Formula & Symmetry & Case & Theory & Incompressibility [GPa] \\
\hline
K2MgCl2I2 & I4/mmm & at 1.5 GPa & MACE-MPA-0 (machine-learned potential) & 26 \\